Simulation summary

Formula & Space group & Case & Functional & Remark & Result \\
\hline
In2Ga2SeTe3 & Fmm2 & +1.5% biaxial strain in the (100) plane & DFT-PBE & - & directionally averaged hole effective mass (harmonic mean) 0.349 m_0; strain energy Es 1.414 meV/atom; direction-averaged in-plane stress σip (positive for tension) 0.511 GPa \\
NiTe (nickel(II) telluride) & P6_3/mmc, no. 194 & at the lattice parameters of CrTe & DFT-HSE06 & - & largest local spin magnetic moment μ_spin 1.384 μ_B \\
P2TeO8 & Pnnm, no. 58 & +4.5% equibiaxial strain in (001) & DFT-PBE & - & mean atomic volume 13.9 Å3/atom \\
SnZnO2 & P4mm & - & r²SCAN+rVV10 & - & CBM effective mass 0.52 m_0 \\
ordered Ta1.5Nb0.5S5 & Pmm2, no. 25 & - & DFT-PBEsol & - & DOS within ~0.4 eV of EF 0.455 states/eV per atom \\
Pb2ZrHfO6 & P4mm, no. 99 & - & DFT-PBE & - & directionally averaged hole effective mass (harmonic mean) 0.625 m_0; relative total energy (P4/mmm phase taken as zero) -30.91 meV/atom \\
Y2TlP3 & P-6m2, no. 187 & - & PET-OMAD-S (machine-learned potential) & - & lowest q = 0 optical phonon frequency ν_opt (minus sign if imaginary) 55.48 cm^-1 \\
ZrSi2 (zirconium disilicide) & Cmcm, no. 63 & -0.5% equibiaxial strain in (001) & vdW-DF2 & - & DOS within ~0.2 eV of EF 0.270 states/eV per atom; strain energy Es 0.531 meV/atom; direction-averaged in-plane stress σip (positive for tension) -1.004 GPa \\
Ru3Ni5Ge2Si2 & P3m1, no. 156 & - & DFT-PBEsol & - & mean atomic volume 11.9 Å3/atom \\
A15 Ti3Hg & Pm-3n & - & DFT-r2SCAN & - & E_f -0.14 eV atom⁻¹ \\
PdAgNiIn & P3m1, no. 156 & - & DFT-PBE & - & mean atomic volume 16.7 Å3/atom \\
pyrite-type CdS2 & - & ε_[111] = +1%, uniaxial & HSE06@PBE & - & calculated smallest direct gap 2.425 eV \\
ordered Cd0.5Hg0.5Se & P-4m2, no. 115 & - & PET-OMat-S (machine-learned potential) & - & compression modulus 43 GPa \\
ordered Si0.5Sn0.5 & I-4m2, no. 119 & pressurized to 6 GPa & PET-OMat-S (machine-learned potential) & - & mean atomic volume 20.3 Å3/atom \\
InGaPSb & Pmm2 & +1% biaxial strain in the (001) plane & B3PW91 & doubtful: the run may have ended in a false, metastable or unconverged electronic or spin state & calculated bandgap energy 0.27 eV \\
VGe2Sb & P3m1, no. 156 & - & r²SCAN+D3(BJ) & - & DOS within ~0.4 eV of EF 0.581 states/eV per atom \\